{"compound": "a-In–Ga–Zn–O with cation ratio In:Ga:Zn = 3:1:1", "system": "In atom (with a share of the trapped electrons; neighbours O at 2.23, 2.25, 2.28, 2.28 and 2.39 Å; nearest metal Ga at 2.65 Å; 2.62 Å from the defect) at interstitial H (charge -1; as a hydroxyl; nearest metals Ga at 2.4 Å, In at 2.5 Å, In at 2.6 Å, Ga at 2.9 Å and In at 3.1 Å)", "method": "r2SCAN meta-GGA", "remark": "such values missed their lab check, which had only other elements; a learned potential made the glass; it may ionize in a larger cell; metals trap two of the electrons, and in HSE06 such forms are almost never as stable as charge +1; includes a lasting rearrangement of the glass", "nuclear quadrupole interaction constant C_Q(¹¹⁵In) [MHz]": -219, "asymmetry parameter η of the electric field gradient tensor": 0.50}
{"compound": "clean Cu(111) surface", "system": "surface Cu atom (bonded to 9 Cu, and to P of the adsorbate; 0.1 Å above the adsorbate-free surface's top heavy atom) beside intact adsorbed PF3, coverage 1.14 per nm²", "method": "r²SCAN+rVV10", "d_min(Cu–Cu) [Å]": 2.54, "maximum Cu–Cu bond length [Å]": 2.55, "Cu–P(ads) bond length [Å]": 2.14}
{"compound": "zinc blende GaN with Cr on 8.33% of the cation sites", "system": "stress-free, one quasi-random Ga44Cr4N48 cell", "method": "r²SCAN+rVV10", "remark": "not checked against measurements", "lattice constant a [Å]": 4.493}
{"compound": "decomposition of adsorbed Si2Cl6 to adsorbed SiCl2SiCl3 and adsorbed Cl on silicon-terminated NiSi2(111) with 15.6 preadsorbed silicon atoms per square nanometer", "system": "1.15 nm² cell", "method": "harmonic transition-state theory on RPBE//rev-vdW-DF2", "remark": "may be too fast, as any rise to the separated fragments isn't counted; the reactant is unbound in this method, so this means little", "log10 k_fwd (s⁻¹) at 200 °C": 1.0, "log10 k_fwd (s⁻¹) at 300 °C": 3.0, "log10 k_fwd (s⁻¹) at 400 °C": 4.4}
{"compound": "Hf", "space_group": "P63/mmc", "system": "Cl trapped at a vacancy, Cl next to 5 Hf, including the vacancy's formation, Cl taken from Cl2 gas", "method": "PBEsol on rescaled r²SCAN geometries", "remark": "not checked against measurements", "energy of solution ΔE_sol (ZPE not included) [eV]": 0.55, "dissolution energy with r2SCAN zero-point correction [eV]": 0.59}
{"compound": "otherwise hydrogen-terminated Si(110) surface", "system": "reaction I* + H* → HI(g) (recombinative desorption) at two bonded surface atoms (Si-I and Ge-H), 1.25 nm² cell", "method": "r²SCAN+rVV10", "remark": "the saddle may be that of another motion", "outward dipole moment of the cell at the transition state relative to the unreacted surface [e Å]": -0.25, "transition-state Hirshfeld charge of the reacting germanium atom [e]": -0.04, "transition-state Hirshfeld charge of the reacting silicon atom [e]": 0.11, "transition-state Hirshfeld charge of the reacting iodine atom [e]": -0.08, "transition-state Hirshfeld charge of the reacting hydrogen atom [e]": -0.01}
{"compound": "NbSi2", "space_group": "P6_222, No. 180", "system": "point defect Re_Si", "method": "optB86b-vdW on r²SCAN geometries", "remark": "not checked against measurements", "dissolution energy of Re with elemental bulk Re and Si as reference states [eV]": 2.47}
{"compound": "amorphous In-Ga oxide (In:Ga = 3:1)", "system": "In atom (bonded to 6 O; 3.29 Å from the defect) at interstitial H (charge -1; as H on metal; nearest metals In at 1.8 Å, In at 2.0 Å, Ga at 2.9 Å, In at 3.1 Å and In at 3.3 Å)", "method": "HSE06 on r²SCAN geometries", "remark": "such values missed their lab check, which had only other elements; a learned potential made the glass; usually not the lowest form at this charge; the sign means little, as η is near 1", "nuclear quadrupole interaction constant C_Q(¹¹⁵In) [MHz]": 255}
{"compound": "reaction Co(acac)2(g) + 2 SiH2I2(g) → CoSi2(s) + 3/2 CH3CCC(CH3)O(g) + 5/2 CO(g) + 5/2 H2(g) + 4 HI(g)", "system": "acac: acetylacetonate", "method": "r²SCAN+rVV10//rev-vdW-DF2", "remark": "this method missed its lab check, putting depositions too far uphill", "ΔEel for the reaction [eV]": 8.94, "Gibbs free energy of reaction at 200 °C and 1 bar partial pressure of each gas [eV]": 2.73, "Gibbs free energy of reaction at 300 °C and 1 bar partial pressure of each gas [eV]": 1.64, "Gibbs free energy of reaction at 400 °C and 1 bar partial pressure of each gas [eV]": 0.54}
{"compound": "β-Si3N4(0001) with 6.0 NH2 and 6.0 NH per nm²", "system": "N atom (in C8H21N3Ta; bonded to 2 H and Ta) of the adsorbed product of the step N-Ta(NtBu)(NEt2)2* + NH3 → N-Ta(NtBu)(NH2)(NEt2)* + HNEt2 (earlier: Ta(NtBu)(NEt2)3 binds at N-H and loses NEt2 as HNEt2), coverage 0.67 per nm²", "method": "HSE06 ΔSCF on r²SCAN+rVV10 geometries", "remark": "not checked against measurements; the product may have lower forms", "N 1s BE shift from N with 3 bonded H neighbors in NH3 vapor [eV]": -2.96}
{"compound": "oxygen vacancy with added NH near the interface of monoclinic HfO2(001) on amorphous SiO2", "system": "0.7 Å into the monoclinic HfO2 from interface 1", "method": "HSE06 hybrid DFT", "remark": "one site in one model; not checked against measurements", "passivation reaction energy (negative if exothermic) exchanging atoms with N2 molecules and H2 molecules (Fermi level at mid-gap of monoclinic HfO2) [eV]": 0.15, "passivation reaction energy (negative if exothermic) from NH3, releasing H2 (Fermi level at mid-gap of monoclinic HfO2) [eV]": 1.27}
{"compound": "α-cristobalite SiO2(101) with 4.9 single silanols per nm²", "system": "band of the symmetric Si-C stretch of CH3 bonded to Si (mixed with the symmetric Si-O stretch of O bonded to two Si; one mode per cell) at the reacting site before the step O-SiMe3* + SiH2(NEt2)2 → O-SiH2(NEt2)* + SiMe3(NEt2) (earlier: SiMe3(NMe2) binds at O-H and loses NMe2 as HNMe2), 1.6 nm² cell", "method": "r²SCAN+rVV10", "average bond length for the stretching mode [Å]": 1.860, "k∥ (Cartesian, interatomic, along the bond) [eV/Å²]": 15.3}
{"compound": "the reaction CH3N(CH)NH2* → CH3NCH* + NH2* on W(110)", "method": "r²SCAN+rVV10//rev-vdW-DF2", "remark": "not checked against measurements", "reaction energy at infinite separation of the adsorbed species [eV]": -2.66}
{"compound": "amorphous ternary oxide containing gallium and zinc in a mole ratio of 5 to 1", "system": "O atom (bonded to 3 Ga; 3.92 Å from the defect) at interstitial H (charge +1; as a hydroxyl; nearest metals Ga at 2.3 Å, Ga at 2.4 Å, Ga at 2.7 Å, Ga at 2.9 Å and Ga at 3.0 Å)", "method": "LAK on r²SCAN geometries", "remark": "such values missed their lab check; a learned potential made the glass", "C_Q(¹⁷O) [MHz]": 4.20}
{"compound": "HfC", "space_group": "Fm-3m", "system": "Ru on C's site, rich limits set by the pure elements or spontaneous vacancies, ignoring other compounds", "method": "optB86b-vdW on r²SCAN geometries", "remark": "not checked against measurements", "dissolution energy of Ru from bulk Ru (Hf-rich) [eV]": 5.43, "dissolution energy of Ru from bulk Ru (C-rich) [eV]": 6.85}
{"compound": "cleavage of SiH3Cl* into SiH3* and Cl* on the (100) face of Co/Si-terminated CoSi predosed with 1.3 iPr-amd per square nanometre", "system": "1.56 nm² cell, iPr-amd: N,N'-diisopropylacetamidinate", "method": "harmonic transition-state theory on RPBE//rev-vdW-DF2", "remark": "the barrier may be too high, as the path starts above the reactants' lowest state", "log10 of the reverse reaction rate per site in s⁻¹ at unit coverages and 300 °C": 3.6, "log10 of the reactive sticking probability at 300 °C, assuming no blocking by the layer": -6.8}
{"compound": "gaseous GeH2(CO)", "system": "name: carbonyldihydridogermanium", "method": "binary-encounter-Bethe (BEB) theory on G0W0 levels//ωB97X-D3(BJ)", "remark": "not checked against measurements", "σ_ion (total, electron impact, 70 eV) [Å²]": 7.63, "σ_ion (total, electron impact, 100 eV) [Å²]": 7.24, "σ_ion (total, electron impact, 200 eV) [Å²]": 5.59, "σ_ion (total, electron impact, 500 eV) [Å²]": 3.23, "σ_ion (total, electron impact, 1000 eV) [Å²]": 1.95}
{"compound": "a-Al2O3-coated a-InGaZn4O7", "system": "O atom (bonded to 3 Al at 1.80 to 1.83 Å; 4.6 Å from the defect's centre; 0.2 Å into the amorphous Al2O3 from the interface) at an O vacancy (charge 0; 2.2 Å into the amorphous InGaZn4O7 from the interface) in a stack", "method": "r²SCAN ΔSCF on HSE06 geometries", "remark": "atoms' shifts narrowly missed their lab check; one small model of the interface", "ΔEB(O 1s) referenced to the average line position inside the a-Al2O3 layer without the defect [eV]": 1.01}
{"compound": "ZrCl4 adsorbed on bare zinc-blende ZnS(110)", "system": "coverage 0.82 per nm², intact", "method": "ωB97M-V//r²SCAN+rVV10", "remark": "the same calculation in r2SCAN+rVV10 missed its lab check", "Ead (negative values indicate attraction to the surface) [eV]": -1.42}
{"compound": "hydroxylated m-HfO2(-111) with 2.3 terminal OH, 2.3 bridging OH and 2.3 H2O per nm²", "system": "O atom (bonded to C, and to Hf of the surface) of intact adsorbed acetic acid, coverage 0.76 per nm²", "method": "r²SCAN ΔSCF on r²SCAN+rVV10 geometries", "remark": "not checked against measurements; at best metastable, as a reacted form is lower", "O 1s core-level shift (CLS) from the line of O bound to C in gas-phase AcOH [eV]": -0.74, "O 1s BE shift, initial-state part (reference: O bonded to C in gas-phase AcOH) [eV]": 0.95, "final-state component ΔE_final of the O 1s shift from O bonded to C in AcOH gas [eV]": -1.69}
{"compound": "clean Ru(0001) surface", "system": "band of the bend of CH bonded to two C and Ru (mixed with the bend of CH bonded to two C; the 3rd highest in wavenumber of 6 such; 2 modes per cell) at the reacting site before the step C5H5* + H* → CpH (earlier: CpH dissociates at a bond to H), 1.0 nm² cell", "method": "r²SCAN+rVV10", "remark": "not checked against measurements", "per-cell infrared absorption intensity for light polarized normal to the surface [km/mol]": 0.4}
{"compound": "gaseous LaH(OEt)2", "system": "name: diethoxohydridolanthanum", "method": "ωB97X-D3(BJ)", "central atom–ligand distance d(La–H) [Å]": 2.184, "central atom–ligand distance d(La–O) [Å]": 2.165, "H-La-O bond angle [°]": 111, "oxygen–lanthanum–oxygen angle [°]": 113}
{"compound": "WCl6 + HBr → WBrCl5 + HCl (gas-phase protonolysis)", "method": "transition-state theory with Eckart tunneling on ωB97M-V//ωB97X-D3(BJ)", "remark": "this method missed its lab check on rates", "log10 rate constant (cm3 molecule-1 s-1, 100 °C, high-P limit)": -28.5, "log10 rate constant (cm3 molecule-1 s-1, 200 °C, high-P limit)": -25.1, "log10 rate constant (cm3 molecule-1 s-1, 300 °C, high-P limit)": -22.8, "log10 rate constant (cm3 molecule-1 s-1, 400 °C, high-P limit)": -21.2}
{"compound": "La2O3(0001) (hexagonal, hydroxylated, 10.0 OH/nm²)", "system": "band of the O-H stretch of hydrogen-bonded OH bonded to three La (one mode per cell) at the reacting site after the step O-H* + O-HfCl3* → (O)2HfCl2* + HCl (earlier: HfCl4 binds at O-H and loses Cl as HCl), 1.2 nm² cell", "method": "DFT (PBEsol)", "remark": "not checked against measurements; one of several forms of this termination; the product may have lower forms; rough, from few k-points", "IR band intensity per simulation cell (sum over both field directions parallel to the surface) [km/mol]": 980}
{"compound": "amorphous InGaZnO4", "system": "O atom (neighbours Ga at 1.87 Å (which has 5 O), In at 1.99 Å (5 O), In at 2.17 Å (6 O); 2.56 Å from the defect) at an O vacancy (charge +2; the missing O was bonded to 2 In and 2 Ga; nearest metals In at 2.2 Å, Ga at 2.3 Å, Ga at 2.4 Å, In at 2.7 Å and Ga at 3.3 Å)", "method": "HSE06 ΔSCF on r²SCAN geometries", "remark": "not checked against measurements; a learned potential made the glass; without the cell's charged background, about 0.2 eV higher per unit of positive charge", "O 1s chemical shift in binding energy, referenced to the average of all O sites in the defect-free film [eV]": -0.24}
{"compound": "gas-phase dissociative electron attachment e⁻ + NiH(dmamp) → Ni(dmamp) + H⁻", "system": "dmamp: 1-dimethylamino-2-methyl-2-propoxo", "method": "ωB97M-V//ωB97X-D3(BJ)", "remark": "not checked against measurements", "Eth (thermochemical, 0 K) [eV]": 2.06}
{"compound": "alpha-Al2O3", "space_group": "R-3c", "system": "interstitial W, charge +2, spin 1, about S6 symmetry, nucleus: Al with 6 O at 1.81 to 2.00 Å, 2.89 Å from the atom with the most spin, mean of 6 alike", "method": "DD-PBE0 on HSE06 geometries", "remark": "the isotropic part lacks core polarization", "isotropic hyperfine parameter a for ²⁷Al [MHz]": 4.42, "axial part b of the aluminum-27 hyperfine interaction (A∥ = A_iso + 2b) [MHz]": 0.69}
{"compound": "bilayer of α-In2Se3-type In2S3 (fourfold side down) on α-In2Se3-type In2S3 (fourfold side up) in AcBbA AbBcA stacking", "system": "under a vertical pressure of 8 GPa, sites lettered from the bottom, anions in capitals", "method": "r²SCAN+rVV10", "remark": "not checked against measurements; a layer's own planes slip at some shifts, so it may keep its form only by symmetry", "energy (enthalpy) relative to AcBbA BcCaB stacking [meV per unit cell]": 558.49, "spacing of the atomic planes bounding the van der Waals gap [Å]": 3.117}
{"compound": "aqueous [Ga(C6H15NO3)(H2O)5]³⁺ ion", "system": "octahedral, singlet, ligand bound by 1 alcohol O, protonated at alcohol O ×2 and amine N; ligand, in any protonation state: triethanolamine", "method": "B3LYP-D4/C-PCM with no outer waters", "O–H distance for the bond involving the most positive hydrogen atom [Å]": 0.974, "zero-point energy [kJ/mol]": 929.8, "CN(Ga)": 6}
{"compound": "TiN", "space_group": "Fm-3m, No. 225", "system": "open step (edge ∥ [11-2]) on the (111) surface (Ti termination), unreconstructed, one layer high", "method": "r²SCAN+rVV10 on rescaled PBEsol geometries", "remark": "this method missed its lab check; run without spin, though a magnetic state lies lower; the unreconstructed terrace may be unstable against steps; a single point with large forces left, so relaxing it would change the energy", "E_step per unit length (extrapolated to L → ∞ from terrace widths L = 4.5–13.4 Å) [meV/Å]": -224.8}
{"compound": "wurtzite GaN", "space_group": "P63mc", "system": "Ce on Ga's site, charge +1, no free-carrier scattering, averaged over directions", "method": "HSE06 (partly with r²SCAN force constants) + T-matrix and Boltzmann transport", "remark": "the same calculation in r2SCAN missed its lab check on dopants that give free carriers; the defect's scattering is probably a little low", "number density of defects degrading the 300 K lattice thermal conductivity by 10% [per cm³]": 2.4e+18, "number density of defects degrading the 300 K lattice thermal conductivity by 50% [per cm³]": 5.3e+19}
{"compound": "the aqueous cleavage of the Si-O bond of Si(OH)3-OH by water (helped by H2PO4⁻)", "system": "3 further explicit waters, etchant at 1 mol/L, associative path", "method": "r²SCAN-D4/SMD//B3LYP-D4", "remark": "this method missed its lab check; the change with temperature is unreliable", "log₁₀(k_TST/s⁻¹) per bond (80 °C, [etchant] = 1 M)": 3.5, "log₁₀(k_TST/s⁻¹) per bond (160 °C, [etchant] = 1 M)": 3.5}